Computed values

| Formula | Space group | System | Method | Remark | Result |
|---|---|---|---|---|---|
| SnSi3C2Ge2 | P3m1 | +2% biaxial strain in the (0001) plane | DFT-LDA | - | D(E) averaged from about 0.4 eV below to about 0.4 eV above EF 0.119 states/eV per atom; strain energy 9.558 meV/atom; half-trace of the in-plane stress tensor (compression negative) 4.647 GPa |
| Bi2Sr2CaCu2O8 (Bi2212) | I4/mmm | - | LDA (VWN) | doubtful | D(E) averaged from about 0.4 eV below to about 0.4 eV above EF 0.166 states/eV per atom |
| Ti5Cr2N7 | C2/m | C2/m order with 33% unlike pairs | DFT (PBEsol) | - | D(E) averaged from about 0.4 eV below to about 0.4 eV above EF 0.461 states/eV per atom; spin polarization near the Fermi level 2.73 %; highest spin moment of any atom 1.999 μB; ΔE relative to the C2/m ordered structure (38% unlike pairs) -2.012 meV/atom |
| monoclinic Sn2CGe | Cm | - | optB88-vdW | - | D(E) averaged from about 0.4 eV below to about 0.4 eV above EF 0.106 states/eV per atom |
| Al3Te4 | Fd-3m | on the lattice of In3Te4 | DFT (r2SCAN) | - | D(E) averaged from about 0.4 eV below to about 0.4 eV above EF 0.334 states/eV per atom |
| tetragonal Ba3ZrPb2O9 | P4/mmm | - | r²SCAN+rVV10 | doubtful | D(E) averaged from about 0.4 eV below to about 0.4 eV above EF 0.049 states/eV per atom |
| MgCuO2 | P3m1 | P3m1 order with 25% unlike pairs | DFT (PBEsol) | - | D(E) averaged from about 0.4 eV below to about 0.4 eV above EF 0.564 states/eV per atom; spin polarization near the Fermi level -23.68 %; highest spin moment of any atom 0.392 μB |
| Nb3TaO8 | Cmmm | on the lattice of Nb3VO8 | DFT (PBEsol) | - | D(E) averaged from about 0.4 eV below to about 0.4 eV above EF 0.482 states/eV per atom |